Simulation summary

K2YHf2O2N3 [R-3m] by DFT (r2SCAN) -> rigidity modulus 72 GPa, elastic modulus (E) 180 GPa
Sc4AlO3 [P63/mmc] by DFT (r2SCAN) -> compression modulus 140 GPa
Al3Mn4Si5 [No. 3], double counting: fixed, bands: r2scan, kelvin: 600 by r2SCAN+DMFT at 600 K with a fixed double counting (remark: with mostly assumed scattering) -> paramagnetic-state electron thermal conductivity at 600 K from dynamical mean-field theory 3.0 W/m·K
InZn2AgS4 [No. 82], wavelength: 405, thickness: 500, diameter: 20, bias: 1.2, gap: HSE06, bands: semilocal by a photodiode's simulation (drift-diffusion, with HSE06's gap and AMSET on r2SCAN's bands) -> photodiode quantum efficiency (QE) at 405 nm 97 %, saturation photocurrent density 6286.0 A/cm²